## cubic NiAl in Pm3̄m, ruthenium atoms randomly occupying nickel lattice sites, 11.8 per 100 lattice sites, or 24% of the Ni sites
GGA-PBEsol results
RMS atomic displacement from lattice sites: 0.04 Å
max. principal strain vs. ideal crystal of equal volume, any cell, ±2 % points: 0.4 %

## CoSi2 in Fm-3m, randomly placed F atoms on Co sites, 2.9 per 100 lattice sites, or 9% of the Co sites
GGA-PBEsol results
remark: many defects may have changed form on relaxing; not fully relaxed
RMS atomic displacement from lattice sites: 0.21 Å
max. principal strain vs. ideal crystal of equal volume, any cell, ±2 % points: 0.3 %

## cubic Al₃Sc in Pm3̄m, rhodium atoms randomly occupying aluminum lattice sites, 12.0 per 100 lattice sites, or 16% of the Al sites
GGA-PBEsol results
RMS atomic displacement from lattice sites: 0.11 Å
max. principal strain vs. ideal crystal of equal volume, any cell, ±2 % points: 0.4 %

## TiSi in Pnma, antisite disorder, long-range order parameter 0.50, where 1 is ordered and 0 random, begun with parallel moments
GGA-PBEsol results
remark: the lattice partly rebuilt itself on relaxing; a cell changed shape, which a film might not allow; relaxed without spin
RMS atomic displacement from lattice sites: 0.90 Å
max. principal strain vs. ideal crystal of equal volume, any cell, ±2 % points: 16.0 %

## cubic Cu in Fm3̄m, tungsten atoms randomly occupying copper lattice sites, 12.0 per 100 lattice sites
GGA-PBEsol results
RMS atomic displacement from lattice sites: 0.08 Å
max. principal strain vs. ideal crystal of equal volume, any cell, ±2 % points: 0.4 %

## cubic W in Im3̄m, argon atoms randomly occupying tungsten lattice sites, 3.0 per 100 lattice sites
GGA-PBEsol results
RMS atomic displacement from lattice sites: 0.04 Å
max. principal strain vs. ideal crystal of equal volume, any cell, ±2 % points: 0.1 %

## tetragonal Al₃V in I4/mmm, antisite mixing between the sublattices, D022 structure, long-range order parameter 0.00, where 1 is ordered and 0 random, begun with parallel moments
GGA-PBEsol results
remark: a cell changed shape, which a film might not allow
RMS atomic displacement from lattice sites: 0.11 Å
max. principal strain vs. ideal crystal of equal volume, any cell, ±2 % points: 6.4 %

## hexagonal Ru in P6₃/mmc, zinc atoms randomly occupying ruthenium lattice sites, 12.0 per 100 lattice sites
GGA-PBEsol results
RMS atomic displacement from lattice sites: 0.04 Å
max. principal strain vs. ideal crystal of equal volume, any cell, ±2 % points: 0.6 %

## RhSi in Pnma, randomly placed Si vacancies, 12.0 per 100 lattice sites, or 24% of the Si sites
GGA-PBEsol results
remark: the lattice partly rebuilt itself on relaxing; a cell changed shape, which a film might not allow; not fully relaxed
RMS atomic displacement from lattice sites: 0.73 Å
max. principal strain vs. ideal crystal of equal volume, any cell, ±2 % points: 10.7 %

## CuAl2 in I4/mcm, randomly placed Ru atoms on Cu sites, 11.9 per 100 lattice sites, or 36% of the Cu sites
GGA-PBEsol results
RMS atomic displacement from lattice sites: 0.12 Å
max. principal strain vs. ideal crystal of equal volume, any cell, ±2 % points: 2.5 %

## Al in Fm-3m, randomly placed Sn atoms on Al sites, 12.0 per 100 lattice sites
GGA-PBEsol results
RMS atomic displacement from lattice sites: 0.12 Å
max. principal strain vs. ideal crystal of equal volume, any cell, ±2 % points: 0.6 %

## orthorhombic Al₂Ti in Cmmm, titanium atoms randomly occupying aluminum lattice sites, 6.2 per 100 lattice sites, or 9% of the Al sites, begun with parallel moments
GGA-PBEsol results
remark: relaxed without spin
RMS atomic displacement from lattice sites: 0.04 Å
max. principal strain vs. ideal crystal of equal volume, any cell, ±2 % points: 0.8 %

## orthorhombic ZrSi₂ in Cmcm, silicon atoms randomly occupying zirconium lattice sites, 5.9 per 100 lattice sites, or 18% of the Zr sites
GGA-PBEsol results
remark: many defects may have changed form on relaxing; not fully relaxed
RMS atomic displacement from lattice sites: 0.27 Å
max. principal strain vs. ideal crystal of equal volume, any cell, ±2 % points: 1.6 %